First-principles data

At the RPBE level, O interstitial at the asymmetric Σ75 (3 -4 0)/(2 -11 10) grain boundary in bcc W (52.2°) (MLFF-screened site, rank 83 out of 117 counting from the most stable, areal solute concentration 0.66 atoms/nm²) (remark: not checked against measurements) shows a segregation energy vs. lowest-energy bulk site in W (E_seg < 0: bound) of -0.81 eV.